Simulation summary

Compound  Space group  Case  Functional  Result
SrCa3Zr16C12N8  R-3m  (0001) surface, another cut  r2SCAN  surface energy σ 2.76 J/m^2
Ta3W2AuSb  Cmmm  -  r2SCAN  net spin moment 0.00 μ_B/atom
RbBa3Si4  Pmmn  -  r2SCAN+rVV10  volumetric mass density 3.98 g cm⁻³; decomposition energy ΔE<sub>d</sub> (compound minus competing phases) 59 meV per atom; cohesive energy 3.75 eV/atom; electronic density of states at the Fermi level N(E<sub>F</sub>) 0.35 per eV per atom
Cs2CuNbTe4  C2  -  r2SCAN  V/N 40.8 A^3/atom
Sc<sub>2</sub>Ga<sub>4</sub>O<sub>9</sub>  P6<sub>3</sub>/mcm, no. 193  -  r2SCAN  net spin moment 0.00 μ_B/atom
InNb<sub>6</sub>Te<sub>3</sub>Se<sub>5</sub>  P-6, no. 174  -  r2SCAN  modulus of rigidity 48 GPa; modulus of elasticity 119 GPa
K<sub>3</sub>Cu<sub>3</sub>Mo<sub>2</sub>S<sub>7</sub>  P2<sub>1</sub>, no. 4  -  r2SCAN  formation enthalpy -0.89 eV/atom
W<sub>4</sub>TeS<sub>7</sub>  R3m, no. 160  -  r2SCAN+D4  interlayer sliding barrier 1.42 meV Å⁻²; sliding barrier ΔE<sub>slide</sub> (larger value if there are two inequivalent gaps) 1.42 meV Å⁻²